DFT results

gas-phase reaction IrCp(cod) + NH3 → Ir(NH2)(cod) + CpH, cod: 1,5-cyclooctadiene by CCSD(T)//PBE0-D3(BJ) (remark: not checked against measurements; a species has a lower, rearranged form) → reaction enthalpy ΔH_r at T = 298 K 226.2 kJ mol⁻¹
a-In–Ga–Zn–O with cation ratio In:Ga:Zn = 1:3:2, O atom (neighbours Ga at 1.94 Å (which has 4 O), Ga at 1.94 Å (4 O), Zn at 2.11 Å (4 O), In at 2.24 Å (5 O); 3.72 Å from the defect) at an O vacancy (charge +2; the missing O was bonded to 2 In, 1 Ga and 1 Zn; nearest metals Ga at 2.1 Å, In at 2.3 Å, Zn at 2.5 Å, In at 2.7 Å and Ga at 3.6 Å) by LAK on r2SCAN geometries (remark: such values missed their lab check; a learned potential made the glass; includes a lasting rearrangement of the glass) → ¹⁷O quadrupole coupling C_Q (eQV_zz/h) -2.23 MHz, quadrupolar asymmetry parameter η_Q 0.54
the gas-phase dissociative ionization e⁻ + GaH3(NHMe2) → GaH3 + HNMe2⁺ + 2 e⁻ by ωB97M-V//ωB97X-D3(BJ) (remark: not checked against measurements) → thermochemical threshold E_th(0 K) 9.22 eV
isolated system of one neutral sulfur atom and one neutral scandium atom, lowest electronic state found, head-on collision, by centre-of-mass energy by scalar-relativistic r2SCAN (remark: not checked against measurements) → distance of closest approach at 1000 eV 0.4529 Å, distance of closest approach at 3000 eV 0.2949 Å
a-In–Ga–Zn–O with cation ratio In:Ga:Zn = 1:3:6, O vacancy (charge +1; the missing O was bonded to 2 Ga and 1 Zn; nearest metals Ga at 1.8 Å, Zn at 2.2 Å, Ga at 2.3 Å, Zn at 3.1 Å and Ga at 3.1 Å) by HSE06 on r2SCAN geometries (remark: not checked against measurements; a learned potential made the glass; it may ionize in a larger cell; this form is never the stable one in HSE06) → In, Ga and H hyperfine-induced ESR width (SD of the full spectrum about its centre) 111.3 mT, overall ESR hyperfine broadening from In, Ga and H nuclei (standard deviation σ, single dominant nucleus excluded) 4.8 mT, spin delocalization (participation ratio, fraction of the ~150-atom cell) 0.026
CoSi2(111) without adsorbates, its outer trilayer consisting of one Co plane between two Si planes, surface Co atom (bonded to 7 Si, and to In of the adsorbate; 0.6 Å below the adsorbate-free surface's top heavy atom) beside reacted InCl3 (split into Cl2In (on Co and Si) and Cl (on Co and Si)), coverage 0.91 per nm² by RPBE ΔSCF on r2SCAN+rVV10 geometries (remark: its lab check passed, but had no case like this; other products may be lower) → Co 2p3/2 CLS relative to the substrate component -0.15 eV
atomic O adsorbed on a free monolayer of WS2, coverage 0.72 per nm² by r2SCAN+rVV10 → q_ads (Bader, net) -1.24 e, vacuum level shift ΔE_vac due to adsorption 0.30 eV, modulus of the adsorbate's Hirshfeld-projected spin magnetic moment 0.00 μ_B
amorphous In-Ga-Zn oxide (In:Ga:Zn = 3:2:1), O atom (bonded to 1 In and 2 Ga; 3.11 Å from the defect) at interstitial H (charge -1; as a hydroxyl; nearest metals Ga at 2.4 Å, Zn at 2.6 Å, In at 2.7 Å, Ga at 2.8 Å and In at 2.9 Å) by HSE06 on r2SCAN geometries (remark: such values missed their lab check; a learned potential made the glass; it may ionize in a larger cell; metals trap two of the electrons, and in HSE06 such forms are almost never as stable as charge +1) → ¹⁷O quadrupole coupling C_Q (eQV_zz/h) 3.78 MHz
monoclinic ZnGaInO4 (P2/m, no. 10), N-on-O substitution, with its cations ordered, on the O site with 3 In + 1 Zn neighbours at a mean 2.12 Å, net spin 1 μB at charge +4 and 2 μB at charge +3, in a metastable form at charge +3 by r²SCAN (remark: it has rearranged away from the named sites; one charge is never the lowest (negative U); an unsure charge correction) → generalised configuration coordinate offset ΔQ between the +4 and +3 charge states 4.80 amu^½ Å, maximum atomic displacement between charge states +4 and +3 0.47 Å
polar orthorhombic Pca2₁ HfO2 with Al on an Hf site paired with a vacant O site at the 180° domain wall on (100), with the tetragonal pattern reversed and the polar layers in register, charge +1, defect at (0, 0, 0) and (0.25, -0.25, 0.25) of the non-polar parent's cell, 3-fold O site, one defect per 51 Å² of wall, wall moving with oxygen crossing the cation plane by HSE06 on r2SCAN+rVV10 geometries (remark: not checked against measurements; the defect changes its form as the wall passes; a layer can be half reversed, so the wall's places are only nominal; the wall slides freely from some places; uncorrected for its images' field, which can attract the wall) → overall energy barrier for the domain wall to pass the defect, easier direction 1.253 eV, highest overall energy barrier for domain-wall motion past the defect in the harder direction 1.451 eV
2H-MoS2 (P63/mmc), Ca on Mo's site by r2SCAN+rVV10 (remark: this charge state isn't settled) → QTAIM charge of the Ca atom with the defect in the -1 charge state 1.31 e, QTAIM charge of the Ca atom with the defect in the -2 charge state 1.29 e
the reaction Mo((CH3)3CN)Cl2* → MoCl2* + (CH3)3CN* on Mo(110) by harmonic transition-state theory on optB88-vdW//rev-vdW-DF2 (remark: the same calculation in rev-vdW-DF2 missed its lab check on barriers; a bond is so stretched that an adsorbate may be little more than its pieces) → lg(k_fwd/s⁻¹) at 200 °C 7.2, lg(k_fwd/s⁻¹) at 300 °C 8.1, lg(k_fwd/s⁻¹) at 400 °C 8.8
bare Cu(111), Ga atom (bonded to Cl, and to 3 Cu of the surface) of intact adsorbed GaCl, coverage 1.14 per nm² by RPBE ΔSCF on r2SCAN+rVV10 geometries (remark: its lab check passed, but had no case like this; its calibration, in a metal, may not carry over) → Ga 2p3/2 core-electron binding energy (CEBE) from E_F on a scale anchored to one measured line 1116.86 eV
4H-SiC (P63mc), F on C's site next to N on C's site, 4H polytype, charge -1, spin 1/2, on the hexagonal site of C and the quasi-cubic site of C, about C1 symmetry, nucleus: F with 2 Si at 1.63 to 2.01 Å, part of the defect, 2.01 Å from the atom with the most spin by PBEsol on HSE06 geometries (remark: in a test radical the isotropic part was over 25% off the all-electron value) → isotropic ¹⁹F hyperfine coupling constant 5.48 MHz, ¹⁹F axial hyperfine parameter (A∥ − a_iso)/2 32.0 MHz
the gas-phase ion-pair formation e⁻ + InCl3(PMe3) → InCl2(PMe3)⁺ + Cl⁻ + e⁻ by ωB97M-V//ωB97X-D3(BJ) (remark: not checked against measurements) → thermochemical threshold E_th(0 K) 6.80 eV
amorphous HfO2 with 6.7 OH per nm², HfI4 adsorbed on a full inhibitor layer of aniline (bound by aniline + OH* → C6H6N* + H2O; 4.2 per nm²), 1.19 nm² cell by transition-state theory on ωB97M-V//r2SCAN+rVV10 (remark: not checked against measurements; one patch of a glass that a learned potential made; with estimated vibrations) → log10[k_des,mol (s⁻¹)] at 150 °C 10.5, log10[k_des,mol (s⁻¹)] at 250 °C 12.0, log10[k_des,mol (s⁻¹)] at 350 °C 12.9